crystal; symmetry; system; theory; remark; substitution energy [eV]
trigonal TiSi₃C₄; #156; substitutional Al on the Si site (site 1 of 3), on 1 of 12 sublattice sites; DFT (PBE); -; 1.57
trigonal NbTaS₂Se₂; #156; substitutional As on the S site (next to 3 Ta), on 1 of 8 sublattice sites; MACE-MPA-0 (machine-learned potential); doubtful: it includes the strain energy of another functional's geometry; 1.83
cubic LaB₆; #221; substitutional Zr on the La site, on 1 of 4 sublattice sites; AM05; doubtful: it includes the strain energy of another functional's geometry; 3.14
tetragonal MgC₂; #139; substitutional P on the C site, on 1 of 16 sublattice sites; DFT-LDA; doubtful: it includes the strain energy of another functional's geometry; 0.68
Ba3SrS4; Pm-3m; Rb substituting for Sr, 1 in 4; revPBE; doubtful; 2.98
Zr₂AlN MAX phase; -; substitutional Sn on the Al site, on 1 of 8 sublattice sites; DFT-LDA; doubtful: it includes the strain energy of another functional's geometry; -0.45
rhombohedral In₄Te₃; #166; substitutional Pb on the In site (next to 6 Te), on 1 of 16 sublattice sites; DFT-LDA; -; -0.05
tetragonal Ta₂NbC₃; #139; substitutional B on the C site (next to 4 Nb and 2 Ta), on 1 of 15 sublattice sites; DFT (PBEsol); -; 0.08
Nb2CN; P-6m2; Cl substituting for C, 1 in 12; r2SCAN+D3(BJ)-ATM; -; 0.24
hexagonal SnWTe₄; #187; substitutional In on the Sn site, on 1 of 4 sublattice sites; rev-vdW-DF2; -; 0.00
ZrMoS3Te; P3m1; Ta substituting for Zr, 1 in 4; DFT (PBE); doubtful: it includes the strain energy of another functional's geometry; 1.12
orthorhombic Ga; #64; substitutional Hg dopant, on 1 of 32 sublattice sites; WC; doubtful: it includes the strain energy of another functional's geometry; -0.12
trigonal In₂AlAsSb₂; #156; substitutional Sn on the Sb site (next to 1 Al and 3 In), on 1 of 8 sublattice sites; vdW-DF2; doubtful: it includes the strain energy of another functional's geometry; 0.62
Sb2SeTe2; -; P substituting for Te (3-fold site) in a sheet, 1 in 14; MACE-MPA-0 (machine-learned potential); -; 0.58
In3Ga2AlN6; P3m1; Zn substituting for In (site 3 of 3), 1 in 9; DFT-LDA; doubtful: it includes the strain energy of another functional's geometry; 0.81
Li5In4; P-3m1; Cd substituting for In (next to 3 In and 11 Li), 1 in 16; PET-MAD-S 1.6 (machine-learned potential); -; 0.15